DFT results

SiH2Cl2 on unpassivated TiN(100), undissociated, 0.86 molecules/nm² / rev-vdW-DF2 (remark: at best metastable, as a reacted form is lower in r2SCAN+rVV10) / length of the shortest adsorbate-to-surface Si-N bond 1.75 angstrom